Computed values

Compound; Space group; Case; Functional; Remark; Isotropic ³⁹K hyperfine coupling a [MHz]; Axial ³⁹K hyperfine coupling b (A∥ = a + 2b) [MHz]
wurtzite GaN; P63mc; K on Ga's site, charge +1, spin 3/2, about Cs symmetry, nucleus: K with 5 N at 2.36 to 3.20 Å, part of the defect, 2.36 Å from the atom with the most spin; HSE06; "a state with opposed spins is lower; the ground state is unsure; the isotropic part lacks core polarization"; 17.9; -1.48
monoclinic Ga2O3; -; substitutional K on the Ga site (KGa), charge +2, spin 2, on the Ga site with 4 O at a mean 1.84 Å, about C1 symmetry, nucleus: K with 5 O at 2.23 to 3.12 Å, part of the defect, 2.23 Å from the atom with the most spin; PBEsol on HSE06 geometries; "a lower, rearranged state exists; the ground state is unsure; the isotropic part lacks core polarization"; 6.18; -1.39